DFT results

Task: estimate the WC result for hexagonal Li3Lu3ZnAg2 (P-6) (remark: doubtful: it includes the strain energy of another functional's geometry).
Answer: energy relative to the composition-weighted average of LiLuZn and LiLuAg in their P-62m forms 4.041 meV/atom